Simulation summary

DFT-r2SCAN run on lisitsynite (KSi2BO6) finished: shear modulus = 52 GPa, Young's modulus (Y) = 122 GPa
r2SCAN+rVV10 run on Tl2ErCl5(211) surface (space group Pnma) finished: surface energy γ = 0.3 J/m²